{"formula": "EuNi3N3", "sg": "Pmmm", "xc": "the learned potential PET-OMATPES, at its own relaxed structure and not DFT's", "volume in a learned potential, at its own relaxed structure [Å³ per atom]": 15.78, "formation energy in a learned potential, at its own relaxed structures [eV per atom]": -0.233, "energy above rivals in a learned potential, at its own relaxed structures [meV per atom]": 129}
{"formula": "AuGeN", "sg": "C2/m", "xc": "the learned potential PET-MAD, at its own relaxed structure and not DFT's", "volume in a learned potential, at its own relaxed structure [Å³ per atom]": 14.88, "formation energy in a learned potential, at its own relaxed structures [eV per atom]": -0.019, "energy above rivals in a learned potential, at its own relaxed structures [meV per atom]": 72}
{"formula": "FeGeBO5", "sg": "Pnma", "xc": "the learned potential PET-OMATPES, at its own relaxed structure and not DFT's", "volume in a learned potential, at its own relaxed structure [Å³ per atom]": 9.59, "formation energy in a learned potential, at its own relaxed structures [eV per atom]": -1.921, "energy above rivals in a learned potential, at its own relaxed structures [meV per atom]": 50}
{"formula": "InRbGeCl6", "sg": "P21/c", "xc": "the learned potential PET-MAD, at its own relaxed structure and not DFT's", "volume in a learned potential, at its own relaxed structure [Å³ per atom]": 29.38, "formation energy in a learned potential, at its own relaxed structures [eV per atom]": -1.445, "energy above rivals in a learned potential, at its own relaxed structures [meV per atom]": 18}